Task: estimate the r2SCAN+rVV10 result for a surface O atom (bonded to 3 Zr, and to Zr of the adsorbate; 0.9 Å below the adsorbate-free surface's top heavy atom) beside the adsorbed product of the step O-Zr(C5H5)(NMe2)2* → O-Zr(C5H5)(NMeCH2)* + HNMe2 (earlier: ZrCp(NMe2)3 binds at O-H and loses NMe2 as HNMe2) on ZrO2(-111) (monoclinic, hydroxylated, bridging OH at 4.5 nm⁻²) (coverage 0.75 per nm²) (remark: the product may have lower forms).
Answer: smallest bonded O–Zr distance 2.18 Å, d_max(O–Zr) 2.44 Å and interatomic distance of the O-Zr bond (substrate to adsorbate) 2.12 Å